| crystal | symmetry | theory | result |
|---|---|---|---|
| Ga4Pd4La3 | Immm | DFT (r2SCAN) | mean atoms-in-molecules (AIM) charge on La 1.47 e; mean atoms-in-molecules (AIM) charge on Pd -1.08 e; mean atoms-in-molecules (AIM) charge on Ga -0.02 e |
| C4H5N3S | P2_1/c | r²SCAN+rVV10 | mean atoms-in-molecules (AIM) charge on C 0.48 e; mean atoms-in-molecules (AIM) charge on H 0.10 e; mean atoms-in-molecules (AIM) charge on N -0.87 e; mean atoms-in-molecules (AIM) charge on S 0.16 e |
| MnRbCs2H6 | I4/mmm | DFT (r2SCAN) | mean atoms-in-molecules (AIM) charge on Cs 0.78 e; mean atoms-in-molecules (AIM) charge on Rb 0.78 e; mean atoms-in-molecules (AIM) charge on Mn 1.21 e; mean atoms-in-molecules (AIM) charge on H -0.59 e |
| CoLa2GeN | P2_1/m | DFT (r2SCAN) | mean atoms-in-molecules (AIM) charge on La 1.56 e; mean atoms-in-molecules (AIM) charge on Co -0.22 e; mean atoms-in-molecules (AIM) charge on Ge -1.24 e; mean atoms-in-molecules (AIM) charge on N -1.66 e |